First-principles data

formula	case	theory	remark	log10 of the unblocked reaction probability per gas-surface encounter at 300 °C (no blocking by the layer)
Si$_2$H$_6$(ads) → SiH$_3$SiH$_2$(ads) + H(ads) on Ru(0001) at an O precoverage of 11.8 nm⁻²	1.02 nm² cell	harmonic transition-state theory on RPBE//rev-vdW-DF2	any barrier to entering the layer is left out	-8.9
the reaction MoOCl4* → MoCl4* + O* on Mo(110) precovered with 5.3 H per nm²	1.12 nm² cell	harmonic transition-state theory on RPBE//rev-vdW-DF2	the saddle has no imaginary mode on a rigid slab; may be too fast, as any rise to the separated fragments isn't counted	0.0